DFT results

crystal  method  remark  refractive index n at λ = 1550 nm
amorphous GeSe4  r2SCAN with HSE06's shift  a learned potential made the glass  2.452
amorphous GaTeSe (atomic ratio Ga:Te:Se = 14:22:64)  r2SCAN with HSE06's shift  a learned potential made the glass  3.551
amorphous GeSiSe (atomic ratio Ge:Si:Se = 43:20:37)  r2SCAN with HSE06's shift  a learned potential made the glass  3.551
amorphous SbTeSe (atomic ratio Sb:Te:Se = 19:42:39)  r2SCAN with HSE06's shift  a learned potential made the glass  4.272